## Ga2SeTe2 [Cc], (010) surface, 10.5 Å film
HSE06 results
electron affinity: 4.1 eV

## Ag3AsS4 [I-42m], (100) facet, t_film = 8.4 Å
HSE06 results
electron affinity: 4.5 eV